{"compound": "Pd₉AuTe₂", "space_group": "P4/mmm, tetragonal", "method": "r2SCAN", "volume [Å³ per atom]": 16.3}
{"compound": "Ca₃Mg₇Ag₄", "space_group": "C2/m, monoclinic", "method": "r2SCAN", "nearest neighbours (Mg–Ag) [Å]": 2.78, "nearest neighbours (Ca–Ag) [Å]": 3.19}
{"compound": "CsUVBr₆", "space_group": "P312, trigonal", "method": "r2SCAN+U+rVV10", "distance to the next valence band of its spin [eV]": 0.00}
{"compound": "CuPdO₂", "space_group": "Pmmm, orthorhombic", "method": "r2SCAN+U", "mean Bader charge (Cu) [e]": 1.09, "mean Bader charge (Pd) [e]": 0.90, "mean Bader charge (O) [e]": -0.99}